First-principles data

WC-type TaN, oxygen on the nitrogen site (ON), 5.56% O by GGA-PBEsol → lattice constant a 2.925 Å, lattice constant c 2.877 Å, mean distance from the doped site to its 6 nearest neighbours 2.242 Å, change in volume per atom 0.087 %